Relaxed structures from a DFT study of interstitial O near the interface of monoclinic ZrO2(001) on amorphous SiO2

They can include metastable forms and reference structures, such as a clean host or a free molecule. Learned potentials proposed many of the starting structures, and made any amorphous part.

A periodic cell (O179Si39Zr50, net moment 2 μB), relaxed in r2SCAN:
268
Lattice="11.5549 0 0 0.1303 11.6515 0 0 0 26.6745" pbc="T T T"
O 0.559 4.128 0.047
O 10.608 1.86 0.102
O 2.912 8.714 0.086
O 8.029 8.92 0.099
O 3.49 11.424 0.056
O 1.19 6.812 0.195
O 6.231 4.2 0.302
O 2.808 2.303 0.488
O 9.75 5.36 0.53
O 0.608 9.394 0.487
O 7.516 0.279 0.611
Zr 5.745 11.496 0.669
O 5.49 7.072 0.772
Zr 3.56 6.828 0.99
Zr 10.097 9.086 0.979
Zr 0.813 2.257 1.238
Zr 7.846 4.526 1.236
Zr 9.206 0.792 1.397
Zr 4.787 3.217 1.383
Zr 2.446 10.187 1.545
Zr 0.155 5.637 1.586
Zr 6.885 8.046 1.665
O 1.222 0.326 1.784
O 8.399 2.715 1.817
O 3.675 4.924 1.766
O 5.936 9.813 1.892
O 10.759 7.428 2.024
O 5.521 1.466 2.36
O 10.216 10.784 2.409
O 7.817 6.215 2.469
O 0.928 3.817 2.556
O 3.329 8.445 2.578
O 8.706 8.73 2.729
O 10.92 1.758 2.759
O 6.362 4.043 2.837
O 1.752 6.326 2.812
O 3.918 11.058 2.775
O 3.558 2.865 3.231
O 10.418 5.162 3.236
O 8.197 0.56 3.285
O 1.263 9.816 3.269
O 5.94 7.641 3.503
Zr 0.23 0.007 3.682
Zr 7.217 2.317 3.714
Zr 2.662 4.65 3.73
Zr 9.589 7.033 3.736
Zr 4.897 9.431 3.767
Zr 4.017 1.066 4.033
Zr 1.805 8.009 4.141
Zr 8.754 10.392 4.104
Zr 10.957 3.388 4.172
Zr 6.387 5.737 4.183
O 1.969 0.773 4.439
O 8.946 3.048 4.538
O 4.38 5.411 4.507
O 6.732 10.098 4.487
O 11.343 7.594 4.6
O 5.91 1.331 5.05
O 1.321 3.666 5.129
O 8.292 5.98 5.139
O 10.638 10.644 5.065
O 3.683 8.318 5.181
O 11.263 1.479 5.374
O 6.679 3.807 5.421
O 2.107 6.121 5.445
O 9.053 8.451 5.404
O 4.436 10.81 5.373
O 3.627 2.085 5.921
O 1.383 9.069 5.932
O 8.357 11.417 5.941
O 10.587 4.436 5.985
O 6.014 6.656 6.079
Zr 1.618 1.743 6.333
Zr 6.35 11.044 6.336
Zr 8.559 4.083 6.396
Zr 3.974 6.4 6.424
Zr 10.957 8.68 6.388
Zr 9.991 0.417 6.738
Zr 5.366 2.768 6.744
Zr 0.79 5.1 6.821
Zr 7.774 7.401 6.819
Zr 3.147 9.728 6.775
O 6.801 9.198 7.147
O 2.194 11.543 7.094
O 9.075 2.262 7.189
O 4.432 4.574 7.198
O 11.441 6.913 7.289
O 6.257 1.061 7.691
O 10.97 10.364 7.679
O 1.667 3.383 7.759
O 8.645 5.702 7.813
O 4.04 8.022 7.807
O 0.121 1.285 8.004
O 7.09 3.643 8.047
O 4.842 10.593 7.977
O 2.484 5.952 8.095
O 9.448 8.246 8.083
O 2.015 9.36 8.54
O 8.879 0.073 8.55
O 4.297 2.439 8.578
O 11.233 4.735 8.671
O 6.712 7.08 8.732
Zr 1.116 11.199 8.944
Zr 7.986 1.886 8.965
Zr 3.357 4.236 9.043
Zr 5.722 8.875 9.003
Zr 10.324 6.565 9.137
Zr 4.742 0.599 9.331
Zr 0.168 2.915 9.429
Zr 9.461 9.914 9.393
Zr 7.161 5.247 9.487
Zr 2.521 7.613 9.504
O 2.741 0.221 9.745
O 7.467 9.588 9.787
O 9.727 2.428 9.95
O 5.15 4.906 9.941
O 0.545 7.148 9.988
O 6.636 0.845 10.303
O 11.344 10.206 10.253
O 2.039 3.191 10.376
O 9.026 5.426 10.468
O 4.451 7.796 10.453
O 0.484 0.988 10.618
O 7.409 3.311 10.601
O 5.197 10.303 10.576
O 2.869 5.629 10.708
O 9.78 7.97 10.802
O 4.354 1.633 11.129
O 2.123 8.933 11.161
O 9.039 11.054 11.182
O 11.343 3.906 11.326
Zr 2.341 1.213 11.624
O 6.758 6.173 11.602
Zr 9.293 3.651 11.669
Zr 4.752 5.949 11.721
Zr 7.124 10.539 11.673
Zr 0.12 8.323 11.783
Zr 6.174 2.216 11.856
Zr 10.832 11.634 11.894
Zr 3.879 9.537 11.963
Zr 1.579 4.618 12.116
O 7.602 8.831 12.449
O 3.065 11.233 12.436
Zr 8.486 7.088 12.458
O 5.039 3.862 12.588
O 1.485 6.939 12.634
O 11.062 9.917 12.767
O 7.27 0.678 12.943
O 9.713 1.663 12.887
O 2.585 2.907 12.961
O 7.675 3.088 13.133
O 4.018 7.785 13.093
O 0.698 0.633 13.231
O 9.438 4.976 13.174
O 5.507 10.593 13.156
O 10.578 7.121 13.269
O 3.309 5.452 13.364
O 4.797 1.574 13.693
Si 8.311 1.709 13.71
Si 4.048 3.102 13.666
O 0.478 4.831 13.728
Si 2.729 6.943 13.665
Si 10.675 5.631 14.014
Si 5.055 0.027 14.311
O 1.581 9.879 14.326
O 8.162 7.007 14.455
Si 0.834 11.357 14.543
O 2.274 7.455 15.139
O 10.877 11.107 15.13
O 4.012 3.562 15.159
O 3.961 11.094 15.154
O 8.261 1.645 15.335
O 6.181 0.202 15.449
O 10.487 5.428 15.613
Si 1.594 8.855 15.603
O 9.035 9.207 15.647
O 1.533 0.364 15.79
Si 8.317 7.749 15.863
O 11.603 8.735 16.05
Si 10.429 9.872 16.095
Si 6.943 1.346 16.273
O 6.033 2.709 16.401
Si 2.924 11.165 16.374
O 6.855 7.927 16.514
Si 4.636 3.615 16.671
O 2.459 9.641 16.739
O 4.68 5.247 16.813
Si 10.354 5.917 17.143
O 9.141 6.981 17.062
O 3.389 2.908 17.453
O 0.181 6.615 17.615
O 10.302 10.451 17.586
O 3.412 0.259 17.654
O 4.62 7.809 17.711
O 7.237 0.781 17.755
Si 6.134 8.407 17.858
O 6.356 9.997 17.941
Si 4.209 6.258 17.986
O 10.107 4.755 18.289
O 2.642 6.121 18.271
Si 3.028 1.658 18.389
O 5.639 3.517 18.385
O 1.463 1.63 18.751
Si 7.061 11.189 18.779
Si 1.191 6.472 18.86
Si 10.102 10.721 19.153
O 5.033 5.755 19.295
O 6.692 7.797 19.27
O 8.498 10.801 19.441
O 10.738 0.434 19.547
O 3.98 1.784 19.684
O 1.275 7.85 19.677
Si 10.799 4.448 19.755
O 0.628 5.295 19.819
Si 0.345 1.489 19.918
O 5.963 11.525 19.916
O 11.148 2.904 20.032
O 10.796 9.528 20.009
Si 6.193 6.519 20.124
O 7.434 5.535 20.373
O 1.79 10.264 20.497
Si 0.696 9.054 20.555
Si 4.811 0.843 20.702
O 9.844 4.884 20.99
O 1.141 1.032 21.279
O 5.81 1.791 21.531
O 3.657 0.051 21.562
Si 8.372 5.053 21.6
O 5.507 6.896 21.553
Si 2.186 11.37 21.631
O 5.257 4.279 22.043
O 0.552 8.601 22.107
O 7.769 3.633 22.169
Si 6.26 3.058 22.403
Si 5.081 5.777 22.647
O 8.353 6.22 22.75
O 1.745 10.719 23.074
O 3.589 5.898 23.191
Si 0.775 9.442 23.471
O 6.079 2.519 23.928
O 6.06 5.908 23.93
O 10.903 9.923 24.033
Si 7.47 6.658 24.055
O 7.223 8.232 24.302
O 10.219 0.717 24.395
O 1.727 4.727 24.409
O 11.356 3.006 24.469
O 8.389 10.491 24.544
O 3.559 1.46 24.625
Si 3.24 5.213 24.628
O 1.373 8.492 24.636
O 10.803 5.528 24.807
Si 4.835 2.461 24.941
Si 9.912 10.872 24.864
O 4.169 3.925 24.988
Si 0.348 4.391 25.113
Si 11.204 1.627 25.256
Si 7.379 9.488 25.335
O 8.233 6.075 25.369
O 1.147 1.06 25.694
O 3.471 6.245 25.796
Si 9.785 6.259 25.827
O 6.04 10.273 25.753
Si 2.78 1.1 26.008
O 10.231 7.773 26.053
Si 1.412 8.296 26.237
O 5.274 1.859 26.398
O 10.063 10.865 26.483

A periodic cell (O179Si39Zr50, charge -2), relaxed in r2SCAN:
268
Lattice="11.5549 0 0 0.1303 11.6515 0 0 0 26.6745" pbc="T T T"
O 10.611 1.859 0.115
O 0.566 4.124 0.057
O 2.911 8.71 0.098
O 8.03 8.903 0.107
O 3.486 11.414 0.063
O 1.187 6.817 0.195
O 6.233 4.185 0.305
O 2.808 2.289 0.502
O 9.759 5.352 0.536
O 0.607 9.395 0.492
O 7.514 0.271 0.627
Zr 5.747 11.481 0.663
O 5.481 7.059 0.803
Zr 3.544 6.816 0.999
Zr 10.096 9.079 0.983
Zr 0.816 2.253 1.245
Zr 7.848 4.523 1.231
Zr 9.21 0.785 1.407
Zr 4.788 3.207 1.384
Zr 0.157 5.636 1.587
Zr 2.447 10.182 1.555
Zr 6.885 8.04 1.671
O 1.221 0.32 1.792
O 8.402 2.713 1.815
O 3.67 4.908 1.767
O 5.934 9.806 1.898
O 10.762 7.426 2.029
O 5.525 1.462 2.372
O 10.221 10.78 2.425
O 7.823 6.211 2.468
O 0.932 3.814 2.562
O 3.332 8.446 2.591
O 8.709 8.728 2.735
O 10.924 1.754 2.768
O 6.366 4.043 2.837
O 1.764 6.327 2.804
O 3.919 11.056 2.782
O 3.566 2.863 3.243
O 10.431 5.163 3.244
O 8.207 0.561 3.296
O 1.265 9.815 3.278
O 5.957 7.646 3.521
Zr 0.234 0.006 3.695
Zr 7.22 2.318 3.717
Zr 2.668 4.649 3.733
Zr 9.596 7.034 3.744
Zr 4.903 9.431 3.776
Zr 4.026 1.062 4.044
Zr 8.762 10.39 4.117
Zr 10.966 3.387 4.182
Zr 6.395 5.734 4.188
Zr 1.812 8.006 4.152
O 1.975 0.772 4.443
O 8.952 3.052 4.533
O 4.386 5.421 4.496
O 6.739 10.106 4.486
O 11.348 7.598 4.6
O 5.921 1.331 5.055
O 1.332 3.665 5.132
O 8.301 5.98 5.137
O 10.648 10.643 5.079
O 3.692 8.319 5.189
O 11.271 1.478 5.385
O 6.685 3.807 5.416
O 2.111 6.123 5.434
O 9.061 8.453 5.407
O 4.444 10.811 5.378
O 3.636 2.072 5.93
O 1.392 9.063 5.939
O 10.595 4.429 5.989
O 8.367 11.407 5.952
O 6.023 6.645 6.085
Zr 1.626 1.737 6.348
Zr 6.357 11.042 6.349
Zr 8.565 4.078 6.401
Zr 3.978 6.403 6.428
Zr 10.963 8.681 6.403
Zr 10.001 0.41 6.762
Zr 5.377 2.765 6.752
Zr 0.801 5.098 6.83
Zr 7.782 7.401 6.829
Zr 3.154 9.727 6.792
O 6.806 9.196 7.143
O 2.202 11.541 7.098
O 9.078 2.254 7.181
O 4.431 4.567 7.175
O 11.444 6.909 7.281
O 6.266 1.054 7.691
O 10.983 10.356 7.695
O 1.679 3.376 7.756
O 8.656 5.699 7.8
O 4.051 8.02 7.81
O 0.131 1.276 8.019
O 7.1 3.64 8.037
O 4.85 10.589 7.984
O 2.491 5.955 8.073
O 9.455 8.247 8.086
O 2.026 9.365 8.542
O 8.893 0.072 8.563
O 4.32 2.445 8.583
O 11.259 4.737 8.669
O 6.74 7.091 8.732
Zr 7.99 1.884 8.976
Zr 3.369 4.244 9.039
Zr 5.74 8.88 9.022
Zr 1.13 11.2 8.976
Zr 10.334 6.567 9.149
Zr 4.747 0.6 9.348
Zr 0.181 2.915 9.448
Zr 9.475 9.91 9.431
Zr 7.185 5.248 9.492
Zr 2.538 7.617 9.522
O 2.745 0.237 9.747
O 7.475 9.608 9.791
O 9.735 2.426 9.931
O 5.166 4.924 9.903
O 0.556 7.155 9.981
O 6.647 0.849 10.303
O 11.365 10.215 10.276
O 2.064 3.198 10.37
O 9.057 5.406 10.43
O 4.477 7.804 10.444
O 7.415 3.31 10.593
O 5.206 10.312 10.586
O 0.498 0.998 10.657
O 2.885 5.645 10.665
O 9.792 7.983 10.796
O 4.363 1.61 11.134
O 2.149 8.937 11.154
O 9.06 11.043 11.208
O 11.358 3.881 11.317
O 6.788 6.164 11.579
Zr 2.359 1.233 11.668
Zr 9.298 3.629 11.674
Zr 4.776 5.946 11.705
Zr 7.128 10.561 11.708
Zr 0.134 8.327 11.799
Zr 6.183 2.215 11.88
Zr 3.903 9.553 11.989
Zr 10.855 11.638 11.952
Zr 1.604 4.626 12.108
O 7.57 8.834 12.447
O 3.037 11.226 12.432
O 5.047 3.868 12.518
Zr 8.49 7.096 12.501
O 1.507 6.945 12.606
O 11.063 9.903 12.789
O 7.295 0.697 12.93
O 9.721 1.673 12.886
O 2.612 2.938 12.966
O 7.696 3.094 13.117
O 9.451 4.989 13.123
O 4.051 7.782 13.07
O 5.48 10.655 13.166
O 0.71 0.614 13.297
O 3.325 5.465 13.273
O 10.598 7.115 13.257
Si 2.756 6.943 13.64
O 4.767 1.611 13.703
Si 8.323 1.723 13.748
Si 4.085 3.168 13.69
O 0.488 4.836 13.69
Si 10.68 5.617 14.004
O 1.617 9.852 14.342
Si 5.055 0.074 14.37
O 8.209 6.995 14.452
Si 0.884 11.33 14.617
O 4.122 3.834 15.077
O 2.307 7.418 15.105
O 3.997 11.117 15.244
O 10.936 11.072 15.213
O 8.299 1.654 15.347
O 6.238 0.268 15.405
O 10.453 5.343 15.57
Si 1.642 8.802 15.615
O 9.114 9.178 15.572
O 1.582 0.316 15.863
Si 8.394 7.736 15.882
O 0.096 8.666 16.041
Si 10.481 9.802 16.134
Si 6.884 1.498 16.271
O 6.095 2.853 16.313
O 6.963 7.967 16.51
Si 2.96 11.104 16.481
Si 4.606 3.888 16.672
O 2.506 9.562 16.745
O 9.294 6.998 17.031
Si 10.448 5.86 17.111
O 3.262 4.852 17.233
O 5.515 5.173 17.151
O 3.858 2.485 17.255
O 0.361 6.41 17.469
O 4.67 7.617 17.556
O 7.123 0.794 17.719
O 10.325 10.234 17.667
Si 6.094 8.29 17.824
O 3.315 0.068 17.87
Si 4.156 6.029 17.972
O 6.3 9.914 17.968
O 10.131 4.748 18.282
Si 3.142 1.633 18.356
O 1.547 1.816 18.637
O 2.73 6.723 18.711
Si 6.98 11.181 18.709
Si 1.191 6.544 18.871
Si 10.058 10.828 19.14
O 10.771 0.557 19.234
O 6.658 7.691 19.244
O 8.456 10.915 19.368
O 4.847 5.709 19.478
O 0.585 7.888 19.568
Si 0.401 1.54 19.746
Si 10.836 4.465 19.746
O 3.928 1.797 19.76
O 0.643 5.322 19.822
O 5.924 11.519 19.893
O 11.194 2.922 20.042
Si 6.109 6.43 20.095
O 10.662 9.872 20.3
O 7.38 5.453 20.367
O 1.774 10.099 20.487
Si 0.494 9.081 20.586
Si 4.774 0.81 20.699
O 9.831 4.856 20.973
O 1.13 0.929 21.094
Si 2.16 11.287 21.531
O 3.759 11.615 21.537
O 5.765 1.714 21.606
Si 8.348 5 21.558
O 5.603 6.869 21.615
O 5.247 4.229 22.111
O 0.462 8.567 22.141
O 7.766 3.57 22.163
Si 6.258 3.005 22.411
Si 5.105 5.752 22.653
O 8.345 6.146 22.753
O 1.686 10.72 23.02
O 3.61 5.884 23.212
Si 0.751 9.44 23.459
O 6.106 2.497 23.966
O 6.051 5.874 23.981
Si 7.468 6.611 24.04
O 10.904 9.92 24.094
O 7.246 8.196 24.308
O 10.201 0.721 24.419
O 1.747 4.706 24.428
O 11.356 3.004 24.483
O 3.566 1.45 24.639
Si 3.263 5.198 24.636
O 1.382 8.51 24.637
O 8.381 10.483 24.565
O 10.824 5.531 24.821
Si 9.9 10.873 24.884
Si 4.849 2.446 24.95
O 4.173 3.905 25.038
Si 0.362 4.387 25.119
Si 11.202 1.625 25.265
Si 7.38 9.454 25.332
O 8.24 6.054 25.376
O 1.145 1.059 25.705
O 3.47 6.228 25.816
Si 9.787 6.25 25.828
O 6.042 10.241 25.765
Si 2.78 1.093 26.014
O 10.23 7.765 26.066
Si 1.412 8.301 26.232
O 5.274 1.837 26.416
O 10.047 10.872 26.508

A periodic cell (O179Si39Zr50, charge -1, net moment 1 μB), relaxed in r2SCAN:
268
Lattice="11.5549 0 0 0.1303 11.6515 0 0 0 26.6745" pbc="T T T"
O 10.607 1.882 0.121
O 0.572 4.147 0.061
O 2.913 8.73 0.107
O 8.027 8.921 0.111
O 3.487 11.435 0.074
O 1.186 6.838 0.198
O 6.227 4.207 0.316
O 2.806 2.312 0.501
O 9.756 5.372 0.544
O 0.607 9.412 0.502
O 7.517 0.292 0.615
Zr 5.75 11.503 0.654
O 5.472 7.082 0.803
Zr 3.538 6.835 1.007
Zr 10.092 9.099 0.99
Zr 7.841 4.541 1.246
Zr 0.812 2.27 1.254
Zr 9.204 0.807 1.411
Zr 4.778 3.223 1.385
Zr 0.149 5.655 1.595
Zr 2.439 10.2 1.566
Zr 6.87 8.065 1.679
O 1.217 0.341 1.804
O 8.393 2.73 1.828
O 3.663 4.927 1.778
O 5.917 9.833 1.902
O 10.75 7.444 2.037
O 5.509 1.477 2.367
O 10.206 10.799 2.423
O 7.806 6.231 2.477
O 0.914 3.833 2.569
O 3.316 8.459 2.601
O 8.694 8.746 2.743
O 10.911 1.77 2.774
O 6.353 4.057 2.849
O 1.748 6.341 2.815
O 3.895 11.066 2.811
O 3.542 2.873 3.243
O 10.409 5.178 3.249
O 8.184 0.573 3.295
O 1.245 9.829 3.284
O 5.934 7.659 3.524
Zr 0.214 0.019 3.701
Zr 7.198 2.328 3.726
Zr 2.649 4.66 3.741
Zr 9.573 7.047 3.75
Zr 4.882 9.445 3.791
Zr 4.001 1.078 4.052
Zr 8.736 10.407 4.12
Zr 10.94 3.402 4.186
Zr 6.372 5.75 4.196
Zr 1.789 8.023 4.159
O 1.952 0.782 4.46
O 4.364 5.428 4.515
O 6.715 10.114 4.504
O 8.927 3.058 4.551
O 11.325 7.612 4.609
O 5.893 1.345 5.064
O 1.303 3.679 5.139
O 8.274 5.993 5.15
O 10.618 10.658 5.08
O 3.666 8.332 5.202
O 11.243 1.49 5.393
O 6.659 3.818 5.435
O 2.086 6.134 5.447
O 9.032 8.464 5.418
O 4.423 10.821 5.404
O 3.607 2.095 5.936
O 1.364 9.081 5.947
O 10.564 4.443 5.997
O 8.336 11.429 5.956
O 5.993 6.664 6.095
Zr 1.597 1.75 6.354
Zr 8.537 4.088 6.414
Zr 3.95 6.413 6.439
Zr 10.934 8.696 6.407
Zr 6.332 11.05 6.367
Zr 9.967 0.428 6.763
Zr 5.346 2.774 6.763
Zr 0.767 5.114 6.832
Zr 7.75 7.414 6.838
Zr 3.125 9.739 6.803
O 2.177 11.557 7.12
O 9.049 2.271 7.21
O 4.404 4.579 7.2
O 6.778 9.209 7.171
O 11.404 6.921 7.29
O 6.23 1.066 7.71
O 10.943 10.374 7.695
O 1.639 3.392 7.765
O 8.618 5.709 7.821
O 4.014 8.03 7.828
O 0.094 1.289 8.025
O 4.817 10.596 8.018
O 7.064 3.647 8.062
O 2.455 5.966 8.087
O 9.417 8.26 8.097
O 8.844 0.079 8.569
O 4.269 2.443 8.594
O 1.983 9.371 8.551
O 11.211 4.747 8.681
O 6.694 7.092 8.75
Zr 7.947 1.889 8.994
Zr 3.322 4.245 9.044
Zr 5.698 8.883 9.047
Zr 1.084 11.206 8.976
Zr 10.292 6.576 9.15
Zr 4.703 0.608 9.368
Zr 0.129 2.921 9.447
Zr 9.417 9.922 9.429
Zr 7.137 5.252 9.505
Zr 2.5 7.627 9.526
O 2.704 0.222 9.78
O 7.426 9.608 9.825
O 5.123 4.911 9.934
O 9.687 2.426 9.967
O 0.513 7.174 9.98
O 6.597 0.852 10.332
O 11.304 10.224 10.27
O 2.005 3.197 10.375
O 9.002 5.427 10.472
O 4.43 7.797 10.468
O 7.368 3.312 10.624
O 5.163 10.311 10.636
O 0.444 1.001 10.65
O 2.837 5.638 10.674
O 9.743 7.986 10.802
O 4.314 1.627 11.159
O 2.105 8.961 11.168
O 8.992 11.069 11.215
O 11.301 3.901 11.328
O 6.734 6.168 11.602
Zr 2.3 1.221 11.666
Zr 9.248 3.647 11.696
Zr 4.724 5.945 11.712
Zr 7.075 10.564 11.744
Zr 11.644 8.343 11.785
Zr 10.655 0.006 11.937
Zr 6.132 2.218 11.903
Zr 3.846 9.564 12.028
Zr 1.541 4.628 12.095
Zr 8.451 7.094 12.476
O 7.547 8.835 12.471
O 3.028 11.251 12.489
O 4.99 3.853 12.58
O 1.455 6.937 12.581
O 10.996 9.917 12.761
O 9.669 1.689 12.926
O 7.24 0.706 12.984
O 2.527 2.93 12.966
O 3.985 7.782 13.101
O 7.633 3.113 13.152
O 9.417 4.982 13.178
O 5.455 10.654 13.246
O 0.674 0.607 13.26
O 3.269 5.449 13.289
O 10.549 7.127 13.253
Si 2.689 6.926 13.629
Si 3.986 3.135 13.692
O 0.457 4.848 13.712
O 4.679 1.593 13.755
Si 8.267 1.745 13.771
Si 10.656 5.644 14.015
O 1.556 9.806 14.28
Si 4.961 0.06 14.444
O 8.13 6.983 14.452
Si 0.828 11.294 14.556
O 3.976 3.767 15.12
O 2.204 7.361 15.102
O 10.848 11.061 15.095
O 3.948 11.003 15.317
O 8.22 1.712 15.385
O 6.114 0.361 15.514
O 10.484 5.446 15.609
Si 1.519 8.76 15.552
O 8.963 9.204 15.59
O 1.496 0.234 15.834
Si 8.281 7.738 15.86
O 11.504 8.624 15.893
Si 10.387 9.808 16.028
Si 6.88 1.503 16.361
O 6.832 7.907 16.517
Si 2.85 11.031 16.52
O 6.117 2.921 16.558
Si 4.571 3.572 16.637
O 3.836 1.845 16.693
O 2.344 9.482 16.731
O 4.842 5.214 16.891
O 9.144 7.002 17.048
Si 10.357 5.938 17.143
O 10.34 10.306 17.542
O 0.183 6.635 17.618
O 4.64 7.794 17.744
O 7.214 0.831 17.8
O 3.466 3.41 17.892
Si 6.144 8.403 17.878
O 6.433 9.989 17.942
Si 4.255 6.215 18.001
O 3.249 11.594 17.952
Si 3.164 1.634 18.219
O 2.661 6.137 18.215
O 10.104 4.767 18.273
O 1.577 1.822 18.636
Si 1.223 6.446 18.841
Si 7.127 11.193 18.783
Si 10.195 10.717 19.084
O 10.902 0.418 19.331
O 6.72 7.789 19.285
O 4.989 5.787 19.388
O 8.602 10.847 19.392
O 4.138 1.663 19.528
Si 10.816 4.417 19.722
O 1.281 7.792 19.715
Si 0.464 1.518 19.75
O 0.65 5.254 19.78
O 11.146 2.865 19.966
O 10.858 9.558 20.012
O 6.091 11.437 19.999
Si 6.197 6.522 20.143
O 7.441 5.527 20.38
O 1.872 10.195 20.496
Si 4.873 0.797 20.64
Si 0.74 9.034 20.556
O 9.859 4.845 20.971
O 1.211 1.016 21.133
O 3.707 0.05 21.535
O 5.818 1.791 21.503
Si 8.389 5.03 21.587
O 5.578 6.912 21.608
Si 2.239 11.37 21.559
O 5.264 4.28 22.063
O 0.564 8.616 22.123
O 7.775 3.618 22.169
Si 6.261 3.043 22.382
Si 5.112 5.778 22.663
O 8.381 6.188 22.758
O 1.754 10.77 23.03
O 3.618 5.914 23.213
Si 0.803 9.492 23.456
O 6.07 2.503 23.916
O 6.082 5.888 23.961
O 10.934 9.967 24.045
Si 7.492 6.639 24.051
O 7.247 8.217 24.306
O 10.2 0.746 24.421
O 1.743 4.738 24.418
O 11.365 3.023 24.488
O 3.549 1.466 24.638
Si 3.259 5.221 24.638
O 1.397 8.553 24.644
O 8.404 10.483 24.553
O 10.823 5.548 24.825
Si 4.835 2.46 24.934
Si 9.921 10.888 24.873
O 4.176 3.927 25.008
Si 0.365 4.408 25.125
Si 11.2 1.646 25.273
Si 7.391 9.477 25.334
O 8.248 6.073 25.38
O 1.139 1.071 25.715
O 3.474 6.245 25.818
Si 9.794 6.271 25.838
O 6.052 10.268 25.753
Si 2.775 1.109 26.02
O 10.232 7.788 26.064
Si 1.414 8.325 26.239
O 5.275 1.862 26.398
O 10.062 10.88 26.496
